Calculated properties

1. aqueous oxidation of the Si-As bond of SiH2(OH)-AsH2 (a cluster model of arsenic-doped silicon) by H2O2 with HCl, +3 explicit H2O, [preassociated etchant] = 1 M, stepwise oxidation: ωB97M-V/SMD//B3LYP-D4 (remark: this method missed its lab check; the change with temperature is unreliable) effective activation Gibbs energy at 80 °C (maximum rise above the lowest preceding minimum, reactants included) 98.8 kJ/mol, log10 of the Eyring rate constant per bond (s⁻¹) at 80 °C and 1 M preassociated etchant -1.7
2. cubic BAs, germanium replacing boron, M_tot = 0 μ_B at q = +1, M_tot = 1 μ_B at q = 0: HISS (remark: such values missed their lab check) structural relaxation energy of the q = +1 state from the atomic positions of the q = 0 state 0.02 eV, HR factor, q = +1, starting at the q = 0 geometry 0.56, effective phonon frequency ħΩ for charge state +1 in the +1/0 configuration coordinate diagram 37 meV, structural relaxation energy of the q = 0 state from the atomic positions of the q = +1 state 0.02 eV, HR factor, q = 0, starting at the q = +1 geometry 0.53, effective phonon frequency ħΩ for charge state 0 in the +1/0 configuration coordinate diagram 34 meV
3. precursor complex for gas-phase oxidative addition, Ir(Me-amd)(CO) + CH₃OH → IrH(Me-amd)(CH₃O)(CO), singlet; Me-amd: N,N'-dimethylacetamidinate: ωB97X-D3(BJ) ΔS with respect to the free reactants at 298 K and 1 bar -168.5 J/(mol K), net Hirshfeld charge on the first reactant moiety -0.24 e
4. S on C's site with added H near the interface of SiO2 on 4H-SiC(11-20), 2.2 Å into the 4H-SiC from interface 1: HISS (remark: one site in one model; a metastable level in HSE06; the same calculation in HSE06 missed its lab check) defect level (+1/0) above E_V of 4H-SiC 3.58 eV, defect level (0/-1) above E_V of 4H-SiC 3.01 eV